Calculated properties

Crystal  Space group  System  Theory  Remark  Result
Ru2NiCuAl2  P4mm  neutral Ru vacancy (next to 8 Al, 1 Ni and 5 Ru), 24-atom cell  HSEsol  -  density of states within about 0.4 eV of the Fermi level 0.584 states/eV per atom
thortveitite-type indium digermanate  -  selenium-on-germanium substitution, on 1 of 8 sublattice sites  r2SCAN  doubtful  lattice constant a 6.590 Å
GeBi2S4  R-3m  -  r2SCAN+rVV10  -  calculated smallest direct gap 0.957 eV
Fe2Si3  P-3m1  -  HISS  -  density of states within about 0.4 eV of the Fermi level 0.412 states/eV per atom